DFT results

film of rhombohedral MoS2(0001) on Mg2PN3(100) by r2SCAN+rVV10 => ideal work of separation (W_sep) 0.481 J m⁻², minimum distance across the interface d_min 2.77 angstrom, interface dipole Δ 0.845 eV
SrAu2 (P6/mmm), partner: sapphire(0001) by r2SCAN+rVV10 => work of adhesion to sapphire(0001) (r2SCAN+rVV10) 1.96 J m⁻², wetting ratio on sapphire(0001) (r2SCAN+rVV10) 0.94